With AM05, we obtain for Sr2Pd (I4/mmm) an electronic DOS in a window of about ±0.2 eV centered on the Fermi energy of 0.618 states/eV per atom and an average Fermi velocity of 3.903 10⁵ m/s.
With HSE12, we obtain for B19 TiPd (Pmma) (-1.2% (100) biaxial strain) an electronic DOS in a window of about ±0.2 eV centered on the Fermi energy of 0.724 states/eV per atom, an average Fermi velocity of 4.541 10⁵ m/s, a strain energy per atom of 3.333 meV atom⁻¹ and an avg. in-plane stress (+ = tension) of -2.623 GPa.
With DFT-HSE06, we obtain for Hf2WN (Immm) an electronic DOS in a window of about ±0.2 eV centered on the Fermi energy of 0.455 states/eV per atom and an average Fermi velocity of 3.800 10⁵ m/s.
Calculations on Mg4ScAg (P4/mmm) with SCAN yield an electronic DOS in a window of about ±0.2 eV centered on the Fermi energy of 0.635 states/eV per atom.
Calculations on ZrCu2In (Fm-3m) (at 2 GPa) with DFT (LDA) yield an electronic DOS in a window of about ±0.2 eV centered on the Fermi energy of 0.314 states/eV per atom and an average Fermi velocity of 7.126 10⁵ m/s.
With DFT-r2SCAN, we obtain for GaAlNAs (P3m1) (at 9 GPa) an electronic DOS in a window of about ±0.2 eV centered on the Fermi energy of 0.106 states/eV per atom, a direction-averaged ωp of 2.404 eV, an intraband plasma frequency ωp (E ∥ ab) of 2.612 eV, a c-axis unscreened plasma energy of 1.921 eV, a directionally averaged resistivity–mean free path product of 48.70 10⁻¹⁶ Ω m² and a product of resistivity and electron mean free path in the ab plane of 39.06 10⁻¹⁶ Ω m².
With HISS, we obtain for InBi (I4/m) an electronic DOS in a window of about ±0.2 eV centered on the Fermi energy of 0.434 states/eV per atom.
With DFT-PBEsol, we obtain for Co4AlIn2Ge (Pmmm) an electronic DOS in a window of about ±0.2 eV centered on the Fermi energy of 0.506 states/eV per atom, a degree of spin polarisation around EF of 30.92 % and a largest local magnetic moment (spin contribution) of 0.626 μ_B.